Simulation summary

Formula	Space group	Case	Functional	Result
Sn₅Ge₃O₈	Cm, #8	1 GPa	rev-vdW-DF2	longest distance from O to its first shell of neighbours 2.440 Å; change in volume -2.872 %
TiHfSe₂Te₂	P3m1, #156	-1% biaxial strain parallel to (0001)	r2SCAN+D3(BJ)	lattice constant a 3.721 Å; lattice constant c 12.93 Å; density 6.850 g/cm³; mean distance to the nearest neighbour 2.669 Å; shortest distance from Se to its first shell of neighbours 2.547 Å; longest distance from Se to its first shell of neighbours 2.633 Å
TiHf2NbO8	P2	-0.75% uniaxial strain along [010]	GGA-PBEsol	lattice constant a 5.579 Å; lattice constant b 5.517 Å; lattice constant c 5.778 Å; density 6.662 g/cm³; mean distance to the nearest neighbour 1.991 Å; shortest distance from O to its first shell of neighbours 1.964 Å
HfGeO₄	Cmmm, #65	-	r²SCAN	calculated smallest direct gap 2.029 eV
InScYN₃	Cmmm, #65	-	GGA-PBEsol	volume 13 Å³/atom
Mo₄STe₇	Cm, #8	+1% biaxial strain parallel to (001)	rev-vdW-DF2	calculated band gap 0.6 eV
Mo₃W	P2/m, #10	-	GGA-PBEsol	shortest distance from Mo to its first shell of neighbours 2.709 Å; longest distance from Mo to its first shell of neighbours 2.717 Å
Al₂AsSb	R3m, #160	-	PW91	calculated smallest direct gap 0.370 eV